formula  space group  case  method  remark  result
low quartz (silicon dioxide)  -  interstitial O, total magnetic moment 0 μB for q = 0 and 1 μB for q = -1  HISS  a lower electronic state was found; such values missed their lab check  E_rel (q = 0, from the q = -1 geometry) 4.10 eV
Si (silicon)  -  complex formed by O in an interstitial position and a Se substitutional, total magnetic moment 0 μB for q = +2 and 1 μB for q = +1  DD-r2SCAN  such barriers missed their lab check, and real ones can be far lower  Marcus-theory energy barrier to electron capture, initial charge +2 1.78 eV; classical h⁺ capture barrier (CCD curve crossing, q_initial = +1) 1.22 eV; nonradiative hole capture barrier in the Marcus approximation, charge state +1 before capture 1.14 eV
one F atom replacing one O atom in amorphous Ga-Zn oxide (Ga:Zn atomic ratio 1:1)  -  threefold O site in the pristine host, with Ga at 1.79 Å and Zn at 1.90 and 1.95 Å  hybrid DFT (HSE06)  a learned potential made the glass; not checked against measurements; one site in one model  ΔE for filling V_O with ½F2 (q = 0 → +1, E_F = E_CBM, negative if favorable) -3.77 eV; ΔE for filling V_O with ½F2 (q = +2 → +1, E_F = E_CBM, negative if favorable) -5.59 eV
amorphous InGaZnO_x (In/Ga/Zn molar ratio 1/3/6)  -  Zn atom (neighbours O at 1.87, 1.91, 1.93 and 2.24 Å; nearest metal Zn at 2.94 Å; 4.67 Å from the defect) at an O vacancy (charge +1; the missing O was bonded to 2 Ga and 2 Zn; nearest metals Ga at 1.8 Å, Zn at 2.2 Å, Zn at 2.4 Å, Ga at 3.0 Å and Zn at 3.1 Å)  HSE06 on r2SCAN geometries  not checked against measurements; a learned potential made the glass; it may ionize in a larger cell; the isotropic part lacks core polarization; this form is never the stable one in HSE06  zinc-67 isotropic hyperfine constant 32.0 MHz; ⁶⁷Zn hyperfine coupling A_xx (smallest-magnitude principal value) 31.1 MHz; ⁶⁷Zn hyperfine tensor eigenvalue of second-largest magnitude 31.3 MHz; largest-magnitude principal value of the ⁶⁷Zn hyperfine tensor 33.7 MHz
clean Pt(111) surface  -  one impact of a neutral 6.8 eV Xe atom, incidence angle 30° from the surface normal, impact parameters 1.34 and 1.09 Å to two top-layer Pt atoms, slab at 0 K, depth measured from the topmost host atom, positive inward  r2SCAN molecular dynamics  one trajectory, not a mean  projectile nearest-neighbour distance after 1.3 fs 4.45 Å; projectile nearest-neighbour distance after 24 fs 3.77 Å; projectile nearest-neighbour distance after 44.4 fs 3.16 Å; projectile nearest-neighbour distance after 64.9 fs 2.59 Å; projectile nearest-neighbour distance after 87.4 fs 2.15 Å; projectile nearest-neighbour distance after 93 fs 2.13 Å
SiBr2I adsorbed on Si-terminated HfSi(210) (axes b < c < a)  -  -  optB88-vdW//rev-vdW-DF2  the same calculation in rev-vdW-DF2 missed its lab check  E_f (vs. HBr(g), SiH4(g), HI(g), H2(g)) -4.70 eV
a-InGaZnO4 obtained at a quenching rate of 3 K ps⁻¹  -  O atom (bonded to 2 In and 2 Zn at 2.04 to 2.17 Å), pristine structure from quench run 5  HSE06 on r2SCAN geometries  such values missed their lab check; a learned potential made the glass  ¹⁷O quadrupolar coupling constant C_Q 3.51 MHz
4H-SiC (0001) surface with the remaining sites H-covered  -  reaction SiHCl3(g) → SiHCl2* + Cl* (dissociative adsorption) at two neighbouring top atoms (bare Si and bare Si), surface supercell of 0.98 nm²  ωB97M-V//r2SCAN+rVV10  not checked against measurements; its electronic state is in doubt  reaction energy with the separated reactants as the zero of energy, to the product -3.43 eV
ferroelectric Pca2_1 Hf0.5Zr0.5O2(001) film sandwiched between W(110) electrodes under short-circuit conditions  -  8 cation planes thick, ordered alloy, bcc W strained to fit the film, abrupt single-domain model, polarization counted from cubic fluorite, with 1/2 O added for each outermost cation at its top interface, polarized toward the top interface, at the interface that the polarization points away from  r2SCAN+rVV10  not checked against measurements  areal number density of film O to electrode W contacts 18.9 per nm²; shortest O(film)–W(electrode) distance 2.07 Å; average O(film)–W(electrode) contact distance 2.18 Å; areal number density of film Hf to electrode W contacts 15.1 per nm²; shortest Hf(film)–W(electrode) distance 2.94 Å; average Hf(film)–W(electrode) contact distance 3.51 Å
substitutional chlorine impurity (Cl_O) in amorphous Ga2O3  -  at an O site with original Ga–O bond lengths of 1.90, 1.90 and 1.98 Å, E_F at the CBM, referenced to ½Cl2 and ½O2  hybrid DFT (HSE06)  a learned potential made the glass; not checked against measurements; one site in one model  E_form, charge state +1 3.28 eV; E_form, charge state -1 3.74 eV
one Ag atom on a free-standing pristine WSe2 monolayer with the trigonal prismatic 1H structure  -  -  r2SCAN+rVV10  this method missed its lab check  binding strength at the deepest site, measured from the isolated atom (positive if bound) 0.71 eV; penetration transition-state energy vs. free atom 3.85 eV; relative energy of the deepest site (zero: Ag atom in its bulk) 2.46 eV; formation energy of the pass-through transition state, referenced to bulk Ag 7.01 eV
GaP (gallium(III) phosphide)  F-43m, no. 216  As substituting for Ga at the (110) antiphase boundary, laterally shifted from the ideal geometry, q = 0, referenced to the corresponding bulk site  HSE06 on r2SCAN geometries (VASP)  not checked against measurements; the reference site may not be converged  segregation energy at a site with 3 phosphorus and 1 gallium neighbours, 0.9 Å from the fault centre -0.592 eV; site energy ΔE for 4-fold P coordination, 2.9 Å from the central plane of the planar defect -0.297 eV
amorphous InGaZnO_x (In/Ga/Zn molar ratio 1/1/2)  -  O atom (neighbours Ga at 1.80 Å (which has 4 O), Zn at 1.96 Å (4 O), Zn at 1.96 Å (4 O)), pristine, quenched model 2, 1 eV broadening, energies calibrated against the measured ZnO peak  LAK with a full core hole on r2SCAN geometries  such values missed their lab check; a learned potential made the glass  O K-edge onset energy (σ = 0.25 Mb) 532.03 eV; E_centroid (O K-edge XAS, 528–548 eV) 538.43 eV; energy of the 1st of 4 peaks in the oxygen K-edge X-ray absorption spectrum 535.4 eV; photon energy of O K-edge absorption peak 2 of 4 537.1 eV; oxygen K-edge NEXAFS peak position (3rd peak out of 4) 541.2 eV; energy position of peak 4 of 4 in the O K-edge X-ray absorption near-edge structure 543.1 eV
otherwise H-covered Si(001)-2×1  -  reaction B2H6(g) → BH3* + BH3(g) (dissociative adsorption; one BH3 stays on the Si atom) at the two atoms of one dimer (bare Si and bare Ge), 2.36 nm² cell  r2SCAN+rVV10  this method missed its lab check on barriers; a lower path may exist; no saddle was found  activation energy with respect to the adsorbed reactant 1.10 eV; energetic span of the reaction path, desorption included (largest rise from any state to a later one) 1.10 eV
clean C54-TiSi2(001) surface  -  reaction RuCp2 → C10H9Ru* + H* (by C-H scission, with further changes of bonds; RuCp2 = bis(cyclopentadienyl)ruthenium), cell footprint 1.57 nm², gas pressure set to 10 Pa  transition-state theory on r2SCAN+rVV10  this method missed its lab check on sticking probabilities; a higher saddle may lie on the way; includes a rearrangement of the surface; other bonds change too; the adsorbed molecule has a nearly broken bond; the slab has a lower form  log10 of the site-normalised net rate (s⁻¹) at 150 °C, parallel reactions not considered 4.2; log10 of the site-normalised net rate (s⁻¹) at 250 °C, parallel reactions not considered 4.2; log10 of the site-normalised net rate (s⁻¹) at 350 °C, parallel reactions not considered 4.1; log10 of the site-normalised net rate (s⁻¹) at 450 °C, parallel reactions not considered 4.1
the reaction CH3CH2CH2CH2* → CH3CH2CHCH2* + H* on Ir(111)  -  -  r2SCAN+rVV10//rev-vdW-DF2  the same calculation in rev-vdW-DF2 missed its lab check  E_a from the adsorbed reactant 0.39 eV
amorphous InGaZnO_x (In/Ga/Zn molar ratio 1/1/4)  -  Zn atom (neighbours O at 1.96, 1.97, 1.97 and 1.98 Å; H at 2.09 Å; nearest metal Zn at 2.96 Å; 2.09 Å from the defect) at interstitial H (charge 0; as H on metal; nearest metals Zn at 1.8 Å, Zn at 2.1 Å, Ga at 2.4 Å, Zn at 2.4 Å and Zn at 2.9 Å)  DFT (r2SCAN)  a learned potential made the glass; the isotropic part lacks core polarization; this form is never the stable one in HSE06  zinc-67 isotropic hyperfine constant -18.5 MHz; ⁶⁷Zn hyperfine coupling A_xx (smallest-magnitude principal value) -13.8 MHz; ⁶⁷Zn hyperfine tensor eigenvalue of second-largest magnitude -20.6 MHz; largest-magnitude principal value of the ⁶⁷Zn hyperfine tensor -21.1 MHz
Al2SiO5 glass  -  one H2O molecule, closest guest–host pair H···O at 1.65 Å, in one cell's bottleneck, bounded by a ring of 6 Al, 3 Si and 9 O and centred 1.45 Å from the nearest atom of the glass without the guest  PBE0-D3(BJ) on r2SCAN+rVV10 geometries  not checked against measurements; a learned potential made the glass; bonds of the glass change; for the intact gas, which may also react with the glass; one of the path's saddles is unconfirmed, so the barrier may be too low; a lower path may be missing  bottleneck energy of the easiest permeation path through the glass, relative to the permeant in vacuum 0.89 eV; E_a for diffusion (highest transition state on the easiest route through the glass vs. the most stable site) 2.03 eV
alpha-aluminium oxide  R-3c, no. 167  C incorporated on the O sublattice, charge state -1, total spin 1/2, approximate point group C2  DD-PBE0 on HSE06 geometries  -  N↑ − N↓ summed over all Al atoms 0.10 electrons; N↑ − N↓ summed over all C atoms 0.74 electrons; N↑ − N↓ summed over all O atoms 0.16 electrons
fluorinated In2O3(111) surface of the bixbyite phase at a F coverage of 3.4 nm⁻²  -  ligand transfer F* + SiHCl(CH3)2 → Cl* + SiHF(CH3)2, which hands Cl to a top In atom (originally bonded to 3 O and 3 F), cell area 1.78 nm²  RPBE//r2SCAN+rVV10  not checked against measurements  adsorption energy E_ads prior to reaction, with negative values for exothermic adsorption 0.37 eV; reaction energy ΔE = E(separated products) − E(separated reactants) -0.51 eV; ΔE from separated reactants to adsorbed products, prior to desorption -0.23 eV; desorption energy of the product molecule -0.29 eV
amorphous In-Ga oxide (In:Ga = 1:2)  -  H atom (neighbours In at 1.87 Å (which has 5 O), In at 1.88 Å (5 O); nearest O at 2.47 and 2.47 Å) at interstitial H (charge -1; as H on metal; nearest metals In at 1.9 Å, In at 1.9 Å, Ga at 2.7 Å, Ga at 2.8 Å and Ga at 3.3 Å)  DFT (r2SCAN)  such values missed their lab check, which had only other elements; a learned potential made the glass; usually not the lowest form at this charge  nuclear quadrupole coupling constant C_Q of ²H 0.067 MHz; EFG tensor asymmetry 0.17
adsorbed Co cluster of size n = 5 on Cu(100)  -  lowest-energy 3D or upright configuration  r2SCAN+rVV10  -  shortest intracluster Co–Co distance 2.34 Å; closest contact with a surface Cu atom 2.41 Å; Q_Bader of the cluster 0.41 e; Hirshfeld-partitioned net spin moment on the supported cluster 10.0 μB; adhesion energy of the cluster to the support, without cluster relaxation energy (positive = attractive) 8.81 eV
reaction ZrI3* → ZrI2* + I* on Si-terminated ZrSi2(021) (axes c < a < b)  -  -  harmonic transition-state theory on rev-vdW-DF2  this method missed its lab check on barriers  log₁₀ of the forward rate constant k_f (s⁻¹) at 200 °C 7.9; log₁₀ of the forward rate constant k_f (s⁻¹) at 300 °C 8.7; log₁₀ of the forward rate constant k_f (s⁻¹) at 400 °C 9.2; lg(k_rev/s⁻¹) at 300 °C, site-normalised, unit coverages 7.3
the gas-phase dissociative ionization e⁻ + RuOF2 → RuOF⁺ + F + 2 e⁻  -  -  PBE0-D3(BJ)//ωB97X-D3(BJ)  not checked against measurements  thermochemical threshold E_th(0 K) 13.35 eV